First-principles data

Formula & System & Method & Remark & Core-level Zn 2p binding-energy shift (relative to its element's mean in the defect-free film) [eV] \\
\hline
amorphous InGaZnO4 & Zn atom (with a share of the trapped electrons; neighbours O at 1.87 and 2.07 Å; H at 2.20 Å; nearest metal Ga at 2.32 Å; 1.87 Å from the defect) at an O vacancy holding one H (charge -1; as H on metal; the missing O was bonded to 1 Ga and 2 Zn; nearest metals Zn at 1.9 Å, Ga at 2.0 Å, Zn at 2.1 Å, Ga at 2.6 Å and Zn at 2.9 Å) & r²SCAN ΔSCF & not checked against measurements; a learned potential made the glass; metals trap two of the electrons, and in HSE06 such forms are almost never as stable as charge +1; includes a lasting rearrangement of the glass; without the cell's charged background, about 0.2 eV higher per unit of positive charge & 0.45 \\